DFT results

transition-state theory on r2SCAN+rVV10 predicts that the reaction Si-Si + HF → Si-F + H-Si of one molecule with one Si-Si bond in amorphous SiOₓ with x = 1.75 (modelled as Si40O70) (at one 2.37 Å bond picked for a low transition state, with the attacked Si bonded to 3 O and 1 Si, and the leaving Si to 3 O and 1 Si at angles of 107°, 110° and 112° to the bond) (remark: not checked against measurements; the glass is a bond-switching model; other bonds change too; the highest of 2 saddles; a higher saddle may lie on the way; no tunnelling or back reaction) has a decadic logarithm of the kinetic prefactor in s⁻¹ with the zero-point vibrational term at 900 °C of 12.9.
LDA predicts that calcium-doped HfO2 in the polar Pca2_1 phase, Ca on 3.12% of cation sites with compensating V_O on 1.56% of O sites ((111) film, in-plane biaxial strain +2%, a single quasi-random Hf31CaO63 configuration, best (lowest) unconstrained path found for reversing P in 32 f.u.) (remark: not checked against measurements; the path passes a structure below both polar states) has a transition-state energy for polarization switching, relative to the initial polar state of 28.9 meV per formula unit.
PBEsol gives the band of the Ge-O stretch of OH bonded to Ge (2 modes per cell) at the reacting site before the step O-H* + HfCl4 → O-HfCl3* + HCl on Ge(100)-(2×1):H,OH (one of each per dimer, OH at the same end of every dimer in a row) (cell area 1.3 nm²) (remark: not checked against measurements; rough, from few k-points) an infrared intensity per cell, sum of the two in-plane polarizations of 77 km/mol.
LAK on r2SCAN geometries predicts that an O atom (bonded to 1 In and 3 Zn; 3.15 Å from the defect) at an O vacancy (charge +2; the missing O was bonded to 3 In; nearest metals In at 2.1 Å, In at 2.2 Å, In at 2.2 Å, Zn at 3.0 Å and In at 3.2 Å) in non-crystalline InGaZnO4 (remark: such values missed their lab check; a learned potential made the glass) has an electric quadrupole coupling constant C_Q of the O-17 nucleus of -1.20 MHz.
r2SCAN gives V_O with added N near the a-Al2O3/a-InGa3Zn2O8 interface (d_int = 1.2 Å (in a-Al2O3, from interface #1)) (remark: one site in one model; shallow levels aren't counted; a charge that is stable in HSE06 wasn't tried in r2SCAN) a stable charge state q at EF = EV (amorphous InGa3Zn2O8) of 1 e and a stable charge state at the CBM of amorphous InGa3Zn2O8 of -1 e.
r2SCAN gives an O atom (bonded to 4 In; 2.59 Å from the defect) at an O vacancy (charge +2; the missing O was bonded to 4 In; nearest metals In at 2.3 Å, In at 2.3 Å, In at 2.3 Å, In at 2.5 Å and In at 3.3 Å) in amorphous ternary oxide containing indium and zinc in a mole ratio of 1 to 1 (remark: such values missed their lab check; a learned potential made the glass; the structure isn't a minimum in HSE06; includes a lasting rearrangement of the glass) an electric quadrupole coupling constant C_Q of the O-17 nucleus of 4.14 MHz and an asymmetry parameter η of the electric field gradient tensor of 0.49.
r2SCAN+rVV10 gives a 3-atom Ir cluster on monolayer MoS2 (unreacted with the surface) (remark: this method missed its lab check; rests on an intact structure that is metastable against reacting with the surface) an energy of the heaped or upright form less the flat-lying form of -0.25 eV.
PBE0-D3(BJ)//ωB97X-D3(BJ) gives gaseous WCl3 (name: tungsten trichloride) (remark: not checked against measurements; a ground state's spin is unsure) an adiabatic IE of 8.22 eV.
rev-vdW-DF2 predicts that the reaction Ru(CH3NC(CH3)NCH2)(Me-amd)(CO)2* → Ru(Me-amd)(CO)2* + CH3NC(CH3)NCH2* on Ru(0001) (Me-amd: N,N'-dimethylacetamidinate) (remark: this method missed its lab check; the barrier may be far too high, as the path may not begin at the reactant's lowest pose; no saddle, as the path falls straight to the products) has a barrier along the proposed path, relative to the adsorbed reactant of 0.32 eV.
LC-ωPBE-D3(BJ)/SMD//B3LYP-D4 gives the aqueous cleavage of the Si-C bond of Si(OH)3-CH=CH2 (a cluster model of a low-k film, as made or after a plasma) by OH⁻ (3 added explicit waters, c(etchant) = 1 mol/L, along the associative path) (remark: this method missed its lab check; the change with temperature is unreliable; B3LYP-D4 and ωB97M-V disagree, so the saddle may be misplaced) a log10 of the per-bond transition state theory rate in s⁻¹ at 80 °C in 1 M etchant of -6.0.
LDA predicts that h-BN-like GaN with 50% Sc substitution on the cation sublattice, layers constrained to be planar (lattice-matched in plane to wurtzite (0001), biaxially strained by +1%, one SQS supercell (Ga24Sc24N48)) (remark: not checked against measurements) has an a-axis length of 3.392 Å and a unit-cell parameter c of 4.569 Å.
a mean-field microkinetic model on r2SCAN+rVV10//rev-vdW-DF2 (worse than guessing on published processes) predicts that thermally activated (plasma-free) ALD of Mo3Si on Mo3Si(110) with Si termination, exposures in the order MoBr4, SiCl4, H2 (doses: 10 Pa for 2 s then 100 Pa for 10 s then 100 Pa for 10 s, with 5 s purges) (remark: this model missed its lab check; growth from the precursor alone may be false; no growth of Mo3Si; that may be false, as this functional puts deposition too far uphill; not yet steady) has a net Mo GPC at 100 °C of 0.00 atoms/nm² and a net Si GPC at 100 °C of 0.00 atoms/nm².
optB88-vdW//r2SCAN+rVV10 gives the reaction [C11H19O2]* + Mo(CO)6 → [C11H19O2]Mo(CO)5* + CO at a full inhibitor layer of 2,2,6,6-tetramethyl-3,5-heptanedione (enol) (bound by Hthd + NH2* → C11H19O2* + NH3; 1.7 per nm²) on amorphous Si3N4 with surface densities of 4.3 NH2 and 4.3 NH per nm² (1.16 nm² supercell) (remark: not checked against measurements; its edge-sharing tetrahedra may be unusually reactive; one patch of a glass that a learned potential made; the slab has a lower form) an ETS relative to the separated reactants of 1.41 eV, an activation energy Ea referenced to the adsorbed state of 2.00 eV, a reaction energy to the adsorbed products, relative to the separated reactants of 1.06 eV and a ΔE_rxn (separated reactants → separated products) of 1.09 eV.
rev-vdW-DF2 predicts that breakdown of MoN(CO)2 already adsorbed on molybdenum (110) into MoN(CO)* and CO* (remark: this method puts whole depositions too far uphill) has an energy change of the surface reaction, each species adsorbed on its own of 0.28 eV.
HSE06 gives the O-site N dopant in amorphous InGaZnO (In/Ga/Zn = 5/1/6) (O site with Ga–O = 1.82 Å and In–O = 2.15, 2.16 Å before defect formation) (remark: a learned potential made the glass; not checked against measurements, and a related check on crystals missed; one site in one model; may include the glass's own relaxation) a (−1/+1) thermodynamic transition level above the valence band edge of 2.05 eV.
r2SCAN+rVV10 gives the reaction [C6H4N3]* + MoCl5 → Cl* + [C6H4N3]MoCl4 at a full inhibitor layer of benzotriazole (bound by benzotriazole + OH* → C6H4N3* + H2O; 3.6 per nm²) on amorphous Al2O3 with 7.2 OH/nm² (1.11 nm² supercell) (remark: not checked against measurements; one patch of a glass that a learned potential made; the slab has a lower form) a ΔE_rxn (separated reactants → separated products) of 0.64 eV.
r2SCAN+rVV10 predicts that Ga0.75Sc0.25N (wurtzite), Gd content 8.33% of cation sites (fully relaxed Ga32Sc12Gd4N48 supercell, one special quasi-random structure) has a cell volume normalised by the number of cation sites of 25.02 Å^3, a c/a of 1.566 and a mean u parameter of 0.3883.
detailed balance with unit sticking on r2SCAN+rVV10//rev-vdW-DF2 gives CH3C(O)CHO adsorbed on Cu(111) (remark: the same calculation in rev-vdW-DF2 missed its lab check on binding energies) a log10 of the desorption rate constant in s⁻¹ at 200 °C of 1.5, a log10 of the desorption rate constant in s⁻¹ at 300 °C of 4.4 and a log10 of the desorption rate constant in s⁻¹ at 400 °C of 6.5.
RPBE//r2SCAN+rVV10 predicts that the reaction Al(acac)3* → Al(acac)3(g) at the added Al atom (originally bonded to 5 F) on α-AlF3(01-12) plus one AlF3 unit (1.92 nm² surface cell) (remark: not checked against measurements; a state may be metastable; crowded by its periodic images) has an E_des of the etch product of -0.01 eV.
r2SCAN+rVV10 gives a free-standing (111) film of 8 cation layers cut from cubic P-43m HfO2 (bare, held to its symmetry) (remark: not checked against measurements; keeps its phase only while its symmetry is held) a surface stress component parallel to the 7.16 Å lattice vector (positive = tensile) of 5.87 N/m, a surface stress perpendicular to the 7.16 Å cell edge (tensile positive) of 5.86 N/m and an absolute in-plane shear surface stress parallel to the 7.16 Å cell edge of 0.01 N/m.
LAK on r2SCAN geometries gives a Ga atom (bonded to 5 O; 2.77 Å from the defect) at interstitial H (charge -1; as a hydroxyl; nearest metals Ga at 2.4 Å, Ga at 2.6 Å, Ga at 2.7 Å, Ga at 2.8 Å and Ga at 2.9 Å) in amorphous Ga2O3 (remark: such values missed their lab check; a learned potential made the glass; metals trap two of the electrons, and in HSE06 such forms are almost never as stable as charge +1; includes a lasting rearrangement of the glass) a C_Q(⁷¹Ga) of 13.4 MHz.
r2SCAN predicts that tantalum carbide (TaC) in #225 (under uniaxial tension along [100], all other stress components relaxed) (remark: past the first instability in r2SCAN) has a ρv² of the slowest elastic wave at 7.5% elongation of 133.4 GPa and a ρv² of the slowest elastic wave at 12.5% elongation of 47.4 GPa.
r2SCAN+rVV10 gives the etch step (*O)3SiF + H2S(g) → (*O)2SiF(SH) + *OH (H2S breaking the Si-O back bond) on amorphous SiO2 with 4.1 OH per nm² (at the Si that starts bonded to F at 1.58, O at 1.60, O at 1.61 and O at 1.63 Å, whose 1.63 Å bond breaks, 1.45 nm² cell) (remark: one patch of a glass that a learned potential made; one site of one small amorphous model; the reference surface relaxed to a lower form; the surface is metastable, as it has a lower form; charges from the smooth valence density) a total Bader charge of the gas-derived atoms at the transition state of 0.03 e and a sum of the Bader charges of the atoms from the gas phase (products adsorbed) of 0.04 e.
transition-state theory on rev-vdW-DF2//r2SCAN+rVV10 predicts that MoCl5 adsorbed on a full inhibitor layer of 1,2-ethanedithiol (bound by ethanedithiol → C2H4* + 2 S* + H2; 2.0 per nm²), less one molecule per cell, on clean (110) surface of tungsten (1.48 nm² supercell) (remark: not checked against measurements; the inhibitors move aside, over an unknown barrier; with estimated vibrations) has an activation energy for molecular desorption from the Arrhenius equation at 400 °C of 4.99 eV, a decadic logarithm of the molecular desorption rate constant in s⁻¹ at 250 °C of -29.5, a decadic logarithm of the molecular desorption rate constant in s⁻¹ at 400 °C of -18.7 and a decadic logarithm of the molecular desorption rate constant in s⁻¹ at 550 °C of -11.9.